monoclinic MoVSi$_{3}$Ge (Cm) (+1.5% (100) biaxial strain) was studied in LDA, where its average DOS within approximately ±0.2 eV of the Fermi level equals 0.356 states/eV per atom, its ΔE vs. the undeformed cell equals 7.657 meV/atom and its mean in-plane stress σ$_{∥}$ (positive = tensile) equals 6.099 GPa.